Formula; Space group; System; Method; κph at 300 K along the most thermally conductive direction, from the BTE at the HSE06 level [W m⁻¹ K⁻¹]; Isotropic average of κl at 300 K in the absence of isotopic disorder (HSE06 Boltzmann transport calculation) [W m⁻¹ K⁻¹]; Fraction of the scattering of heat-carrying phonons arising from four-phonon (4ph) processes in an HSE06 Boltzmann transport calculation at 300 K [%]; Mean free path above which phonons carry half of the heat at 300 K (Boltzmann transport, HSE06) [nm]; HSE06 lattice thermal conductivity in the a direction at 300 K from the phonon BTE [W m⁻¹ K⁻¹]; bb component of the lattice thermal conductivity tensor at 300 K (BTE with HSE06 force constants) [W m⁻¹ K⁻¹]
LiCaSb; Pnma; temperature: 300; DFT-HSE06; 4.24; 3.74; 8.8; 29.0; 4.06; 4.24